First-principles data

crystal & space group & system & functional & remark & result \\
\hline
clean InP(110) slab & - & etch step (*P)2(*PF)InF → the surface without it + InF(g) (InF leaving; once the site has reacted with 1 F2), 1.47 nm² cell & r²SCAN+rVV10 & the saddle covers only part of the step & In-P distance at the transition state (a bond that the reaction breaks, shortest of 3) 2.65 Å; In-P distance at the transition state (a bond that the reaction breaks, longest of 3) 3.07 Å; lower bound on the transition state's imaginary frequency 67 cm-1 \\
quartz (SiO₂) & No. 154 & Hᵢ-Al_{Si}, net spin 0 μB at charge 0 and 1 μB at charge -1 & HISS & one charge is never the lowest (negative U); one vibration describes it poorly; such values missed their lab check & Huang Rhys factor (charge 0, from the geometry of charge -1) 61; effective phonon energy (charge 0, along the 0/-1 configuration coordinate) 103 meV; effective phonon energy (charge -1, along the 0/-1 configuration coordinate) 36 meV \\
gas-phase reaction InF₃ + CH₃SH → In(CH₃S)F₂ + HF & - & - & ωB97X-D3(BJ) & - & activation entropy at 298 K and 1 bar (from separated reactants, singlet path) -154.3 J/(mol K); zero-point contribution to the activation enthalpy (from separated reactants, singlet path) -1.5 kJ/mol \\
amorphous phase of In-Ga-Zn-O with 2:1:2 cation stoichiometry & - & In atom (bonded to 6 O at 2.10 to 2.33 Å), defect-free, quenched sample 7 & LAK on r²SCAN geometries & such values missed their lab check, which had only other elements; a learned potential made the glass & quadrupole coupling C_Q of ¹¹⁵In -217 MHz \\
N diffusion along the Σ5 (310)[001] symmetric tilt grain boundary in fcc Ir & - & - & r2SCAN meta-GGA & this method missed its lab check & migration barrier of the interstitial N (along [001]) 0.89 eV; migration barrier of the interstitial N (along [1-30]) 1.02 eV \\
Si₂CN₄ & No. 41 & Br_{N} defect, on the 8b site with 1 C neighbours at a mean 1.21 Å, with the pure elements as reservoirs & HSE06 hybrid DFT & not checked against measurements & formation energy with Fermi level in mid gap 2.15 eV; most stable charge with Fermi level in mid gap 0.00 e; formation energy with Fermi level at valence band top (charge +2) 0.98 eV; formation energy with Fermi level at valence band top (charge 0) 2.15 eV \\
aqueous oxidation of the Si-B bond of SiH2(OH)-BH3⁻ (a cluster model of boron-doped silicon) by ClO⁻ & - & 3 further explicit waters, etchant at 1 mol/L, one-step oxidation & LC-ωPBE-D3(BJ)/SMD//B3LYP-D4 & this method missed its lab check; continuum solvation is poor at so high a charge; only the oxidant's O transfer was searched, and its Cl transfer may be much faster & Gibbs energy barrier at 25 °C (largest rise from the reactants or any minimum reached first) 100.7 kJ/mol; log10 of the Eyring rate per bond in s⁻¹ (25 °C, 1 mol/L of etchant) -4.8 \\
the gas-phase protolysis Zr(CH3O)Cl3 + CH3OH → Zr(CH3O)2Cl2 + HCl & - & - & ωB97X-D3(BJ) & - & Zr-O distance (new bond in the first product) 1.89 Å; Zr-O Mayer bond order (new bond in the first product) 0.99; Hirshfeld charge on the Zr in the first product 0.75 e; H-Cl distance (new bond in the second product) 1.28 Å; H-Cl Mayer bond order (new bond in the second product) 0.99 \\